1. a 3-atom Re cluster on bare TaC(100), lowest heaped or upright form: r²SCAN+rVV10 shortest intracluster Re–Re distance 2.41 Å, distance to the nearest surface C atom 2.11 Å, Bader net charge on the supported cluster (positive = electron-deficient) -0.07 e, net spin magnetization of the cluster by Hirshfeld partitioning 1.6 μ_B, adhesion energy of the cluster to the support, without cluster relaxation energy (positive = attractive) 8.44 eV
2. Re_n cluster (n = 3) on a clean wurtzite ZnO(10-10) slab, most stable three-dimensional or standing geometry: r²SCAN+rVV10 shortest intracluster Re–Re distance 2.26 Å, distance to the nearest surface O atom 1.96 Å, Bader net charge on the supported cluster (positive = electron-deficient) 0.72 e, net spin magnetization of the cluster by Hirshfeld partitioning 0.9 μ_B, adhesion energy of the cluster to the support, without cluster relaxation energy (positive = attractive) 5.94 eV